DFT results

crystal & case & method & remark & ¹⁷O C_Q [MHz] \\
\hline
InGaZnO₄ (amorphous, low density, 4.75 g/cm³) & O atom (bonded to 3 Ga; 2.10 Å from the defect) at an O vacancy (charge +2; the missing O was bonded to 2 In and 1 Ga; nearest metals Ga at 2.0 Å, In at 2.4 Å, Zn at 2.8 Å, Ga at 2.8 Å and In at 2.8 Å) & LAK on r2SCAN geometries & such values missed their lab check; a learned potential made the glass; includes a lasting rearrangement of the glass & 5.37 \\